Computed values

We ran hybrid DFT (HSE06) on ordered In0.5Al0.5P0.5Sb0.5 [#17] and found that its lattice constant a is 6.016 Å, its lattice constant b is 6.023 Å and its lattice constant c is 6.000 Å.